Computed values

| crystal | symmetry | method | result |
|---|---|---|---|
| orthorhombic BiBa2Sb2 | Immm | r2SCAN+rVV10 | per-atom electron population of the occupied Ba(5p) states 6.0; centre of gravity of the occupied Ba 5p states with respect to the Fermi energy -13.83 eV; per-atom electron population of the occupied Bi(6s) states 1.9; centre of gravity of the occupied Bi 6s states with respect to the Fermi energy -10.73 eV; per-atom electron population of the occupied Bi(6p) states 3.7; centre of gravity of the occupied Bi 6p states with respect to the Fermi energy -2.28 eV |
| Hg2CdSeS2 | Cmc21 | r2SCAN+rVV10 | C11 77.3 GPa; C12 51.6 GPa; C13 45.3 GPa; C22 76.7 GPa; C23 45.8 GPa; C33 89.6 GPa |
| monoclinic ZnRhMg2 | Pm | r2SCAN meta-GGA | ΔHf -0.37 eV per atom |
| hexagonal InMgDy | P-62m | r2SCAN meta-GGA | average Dy Bader charge 1.37 e; average Mg Bader charge 1.36 e; average In Bader charge -2.73 e |
| tetragonal ordered Sr0.8Ca0.2Te | I4/mmm | r2SCAN+rVV10 shifted to the HSE06 gap | computed absorption threshold measured from the band-gap energy 0.79 eV; direct-transition absorption onset at α = 10 × 10⁴ cm⁻¹ 3.34 eV; coefficient of direct absorption for 589 nm light 0.00 per μm; maximum theoretical PV efficiency for a 0.5-micrometer-thick absorber (direct absorption only) 2.3 % |
| rhombohedral CuPt2Si4 | R-3m | r2SCAN meta-GGA | electric field gradient (EFG) Vzz at copper nuclei -5.50 ×10²¹ V/m²; EFG asymmetry parameter η at the Cu site 0.00; magnitude of the Cu quadrupole coupling constant 29.2 MHz; frequency of the uppermost Cu NQR line 14.6 MHz |
| orthorhombic CuIrMg4La2 | Amm2 | r2SCAN meta-GGA | ε2^inter(0.5 eV) 64; ε2^inter(0.75 eV) 44; ε2^inter(1 eV) 30; ε2^inter(1.25 eV) 28; ε2^inter(1.5 eV) 25; ε2^inter(2 eV) 21 |
| orthorhombic Zn2PtHf | Cmcm | r2SCAN meta-GGA | per-atom electron population of the occupied Hf(5d) states 3.3; centre of gravity of the occupied Hf 5d states with respect to the Fermi energy -2.51 eV; per-atom electron population of the occupied Pt(5d) states 9.1; centre of gravity of the occupied Pt 5d states with respect to the Fermi energy -3.87 eV; per-atom electron population of the occupied Zn(3d) states 9.9; centre of gravity of the occupied Zn 3d states with respect to the Fermi energy -7.46 eV |
| Sr4N2AtBr | R-3m | r2SCAN+rVV10 | Sr–N nearest-neighbor distance 2.64 angstrom; Sr–Br nearest-neighbor distance 3.24 angstrom; Sr–At nearest-neighbor distance 3.50 angstrom |
| orthorhombic Sc7CuS5 | Cmcm | r2SCAN meta-GGA | DOS at EF 0.56 per eV per atom |
| monoclinic RbN2H6I | C2/c | r2SCAN+rVV10 | ΔHf -0.62 eV per atom |
| tetragonal Co4LaCaP4 | P4/mmm | r2SCAN meta-GGA | bulk modulus B 106 GPa |
| NaCaPO4 | Cmcm | r2SCAN meta-GGA | energy offset between the first and second valence bands 0.03 eV |
| orthorhombic Ga2Au7Ag2 | Immm | r2SCAN meta-GGA | ε1 at 633 nm -19; imaginary permittivity ε″ at 633 nm 13 |
| tetragonal ZnMnY2C | P4/mmm | r2SCAN meta-GGA | magnetization M 0.00 μB per atom |
| monoclinic Ga2Ru2La2C | C2/m | r2SCAN meta-GGA | per-atom electron population of the occupied La(5d) states 2.0; centre of gravity of the occupied La 5d states with respect to the Fermi energy -2.33 eV; per-atom electron population of the occupied La(4f) states 0.2; centre of gravity of the occupied La 4f states with respect to the Fermi energy -1.74 eV; per-atom electron population of the occupied Ru(4d) states 7.2; centre of gravity of the occupied Ru 4d states with respect to the Fermi energy -2.46 eV |
| monoclinic PuHoRb2Te4 | P2/m | r2SCAN+rVV10 | average electron effective mass 12.00 m_0 |
| orthorhombic La3P2O | Pnma | r2SCAN meta-GGA | La–O nearest-neighbor distance 2.31 angstrom; La–P nearest-neighbor distance 2.97 angstrom |
| rhombohedral BaZn2As2O8 | R-3 | r2SCAN meta-GGA | density of states effective mass for electrons 0.39 m_0; conduction-band effective DOS at 300 K 6.2e+18 cm⁻³; energy separation between the two lowest conduction bands 2.10 eV; hole effective mass 2.7 m_0; mdh* 7.2 m_0; effective density of states at the valence band edge at 300 K 4.9e+20 cm⁻³ |
| RbLi6IrO6 | R-3m | r2SCAN meta-GGA | VB1–VB2 splitting in the spin channel of the VBM 0.34 eV |
| TaNiRhIr | Pmmm | r2SCAN meta-GGA | per-atom electron population of the occupied Ta(5d) states 3.8; centre of gravity of the occupied Ta 5d states with respect to the Fermi energy -3.77 eV; per-atom electron population of the occupied Ni(3d) states 8.7; centre of gravity of the occupied Ni 3d states with respect to the Fermi energy -2.19 eV; per-atom electron population of the occupied Rh(4d) states 8.3; centre of gravity of the occupied Rh 4d states with respect to the Fermi energy -3.30 eV |
| tetragonal AgZrMgSc | P4mm | r2SCAN meta-GGA | electric field gradient (EFG) Vzz at scandium nuclei -0.43 ×10²¹ V/m²; EFG asymmetry parameter η at the Sc site 0.00; magnitude of the Sc quadrupole coupling constant 2.31 MHz; frequency of the uppermost Sc NQR line 0.495 MHz; electric field gradient (EFG) Vzz at magnesium nuclei -0.42 ×10²¹ V/m²; EFG asymmetry parameter η at the Mg site 0.00 |
| orthorhombic Al2Pb2Si2O9 | Pbcn | r2SCAN meta-GGA | C11 177 GPa; C12 44.1 GPa; C13 58.0 GPa; C22 199 GPa; C23 71.9 GPa; C33 226 GPa |
| hexagonal Al4Ta5 | P6_3/mcm | r2SCAN meta-GGA | Ta–Al nearest-neighbor distance 2.62 angstrom; minimum Ta–Ta interatomic distance 2.72 angstrom |
| monoclinic Al3ZnMg2 | Cm | r2SCAN meta-GGA | DOS at EF 0.22 per eV per atom |
| SrAuIn | P-62m | r2SCAN meta-GGA | atomic volume 26.4 Å3/atom |
| tetragonal Mg2CaSr2 | P4/mbm | r2SCAN meta-GGA | atomic volume 40.5 Å3/atom |
| monoclinic SnIrLa4 | C2/c | r2SCAN meta-GGA | ε2^inter(3 eV) 13; ε2^inter(5 eV) 7.6 |
| monoclinic RhCoTe4 | P2/m | r2SCAN+rVV10 | bulk modulus B 55 GPa |
| triclinic Nb2AgF12 | P-1 | r2SCAN+rVV10 shifted to the HSE06 gap | direct-transition absorption onset at α = 1 × 10⁴ cm⁻¹ 3.29 eV; computed absorption threshold measured from the band-gap energy 0.03 eV; direct-transition absorption onset at α = 10 × 10⁴ cm⁻¹ 4.93 eV; coefficient of direct absorption for 589 nm light 0.00 per μm; maximum theoretical PV efficiency for a 0.5-micrometer-thick absorber (direct absorption only) 0.5 % |
| tetragonal Ag4YSr3 | P4/mmm | r2SCAN meta-GGA | average Bader volume per Sr atom 21.4 Å3; average Bader volume per Y atom 17.6 Å3; average Bader volume per Ag atom 35.6 Å3 |
| triclinic MoNb6Ti2 | P-1 | r2SCAN meta-GGA | ε1 at 633 nm -4.8; imaginary permittivity ε″ at 633 nm 18 |